First-principles data

With SCAN, we obtain for ScIn3Ga2N6 (space group Cm) an electron effective mass m* of 0.14 mₑ.

Calculations on Mg3STe2 (space group P-3m1) with WC yield an electron effective mass m* of 0.25 mₑ.

With r2SCAN, we obtain for Ag2SnBr6 (space group Fm-3m) an electron effective mass m* of 0.48 mₑ.

Calculations on GePN3 (space group Amm2) with PBE yield an electron effective mass m* of 0.44 mₑ.

Calculations on ZnCd4Te5 (space group Cm) (biaxially strained by -0.5% in the (001) plane) with PBEsol yield an electron effective mass m* of 0.06 mₑ.

With r2SCAN+rVV10, we obtain for AlIn3As3Sb (space group Pmm2) an electron effective mass m* of 0.04 mₑ.

Calculations on RbSnBr3 (space group Pm-3m) (-0.5% biaxial strain in the (111) plane) with PBE+D3(BJ)+SOC (remark: doubtful: the gap is so narrow that the bands may be inverted) yield an electron effective mass m* of 0.06 mₑ.

Calculations on MoWS2Se2 (space group Pm) (biaxially strained by -4.5% in the (001) plane) with GLLB-SC (remark: doubtful) yield an electron effective mass m* of 0.42 mₑ.

With PBE, we obtain for Cd5SSe4 (space group R3m) an electron effective mass m* of 0.07 mₑ.

Calculations on ScCu2InO4 (space group P2/m) (+0.5% biaxial strain in the (001) plane) with revPBE yield an electron effective mass m* of 0.63 mₑ.

Calculations on Pb3SeO6 (space group Cmcm) (external pressure of 1.5 GPa) with rVV10 yield an electron effective mass m* of 0.53 mₑ.

With LDA, we obtain for Zr2SrBaO6 (space group Amm2) an electron effective mass m* of 0.54 mₑ.

With r2SCAN+rVV10, we obtain for Pb2NaRbI6 (space group P4/mmm) an electron effective mass m* of 0.15 mₑ.

With optB88-vdW, we obtain for Zn2Mg2S3Se (space group Amm2) (biaxially strained by +1% in the (100) plane) an electron effective mass m* of 0.19 mₑ.

With LDA, we obtain for SnSi4C5 (space group I-4) (remark: doubtful) an electron effective mass m* of 0.29 mₑ.

With r2SCAN, we obtain for InSc2YN4 (space group I4/mmm) ([110], [001] shear strain component = +2.25%) an electron effective mass m* of 0.36 mₑ.